DFT results

| crystal | symmetry | system | theory | calculated electronic band gap [eV] |
|---|---|---|---|---|
| ScAlTe$_{3}$ | Cmc2$_{1}$, No. 36 | - | HSE06+D3(BJ) | 1.4 |
| ordered GaI$_{0.5}$Br$_{0.5}$ | C2/m, No. 12 | -2.4% isotropic strain within the (001) plane | HSE06+D3 | 1.3 |